Computed values

Calculations on AgZnNO₄ (I4̄) with DFT (PBEsol) yield an electron effective mass of 0.39 electron masses. Calculations on Rb₃KI₄ (Cmmm) with r2SCAN meta-GGA yield an electron effective mass of 0.35 electron masses. Calculations on CsRbZn₂Sb₂ (P3̄m1) with r2SCAN meta-GGA yield an electron effective mass of 0.07 electron masses. Calculations on AlNbO₄ (I4̄m2) with TASK (remark: doubtful) yield an electron effective mass of 0.60 electron masses. Calculations on Ca₂SrTi₂O₇ (I4/mmm) with r2SCAN meta-GGA yield an electron effective mass of 0.63 electron masses. With MS1, we obtain for Cu2CdGeS2Se2 (Fmm2) an electron effective mass of 0.09 electron masses. Calculations on Zn₂GeSiAs₄ (I4̄) with HSE06 hybrid DFT yield an electron effective mass of 0.18 electron masses. Calculations on RbLaSeTe (R3m) with WC yield an electron effective mass of 0.64 electron masses. With DFT (PBEsol), we obtain for CdZn₃Te₂Se₂ (Pmm2) an electron effective mass of 0.07 electron masses. Calculations on YAgTe2 (P212121) with DFT (PBEsol) yield an electron effective mass of 0.57 electron masses. With r2SCAN meta-GGA, we obtain for ZnTiF6 (Fm-3m) (remark: doubtful) an electron effective mass of 7.62 electron masses. With PBEsol+D3, we obtain for Cs₂Na₃LiSbAs (Pm) an electron effective mass of 0.11 electron masses.